formula; space group; system; functional; remark; result
monoclinic CdC2N2S2; C2/c; -; PBEsol; -; compression modulus 12 GPa
PtNi5Al6; Pmmm; neutral Ni vacancy (site 3 of 3), 24-atom cell, from the pure elements; optB86b-vdW; doubtful: it includes the strain energy of another functional's geometry; defect formation energy 1.00 eV
rhombohedral RhSb3S8; R-3m; -; rMS-RPBEl; -; density of states within about 0.4 eV of the Fermi energy 0.412 states/eV per atom
cubic SrAg5; F-43m; Sr-site Na, 1 of 4 replaced; r²SCAN; -; "cell length a 7.900 angstrom; ⟨d⟩ from the doped site to its 16 NNs 3.248 angstrom; change in cell volume per atom -1.707 %"
monoclinic HfO2; P21/c; (100)-oriented surface, 5.0 Å thin film; r²SCAN; -; ionisation energy 7.63 eV
rhombohedral Mg3MoO6; R3; neutral antisite Mg on the Mo sublattice, 70-atom simulation cell; r²SCAN; -; "total spin moment per cell 4 μB; largest local spin magnetic moment μ_spin 0.547 μB"
tetragonal Zr4IrGa; P4/mcc; neutral vacancy on the Ga sublattice, 24-atom simulation cell; PBEsol; -; density of states within about 0.4 eV of the Fermi energy 1.203 states/eV per atom
monoclinic Pb5Sn2S5Se2; Cm; neutral vacancy on the S sublattice (site 5 of 5), 42-atom simulation cell; HSE06; -; "calculated largest energy gap near the Fermi level 0.485 eV; calculated ε(lowest unoccupied) − ε(highest occupied) 0.485 eV"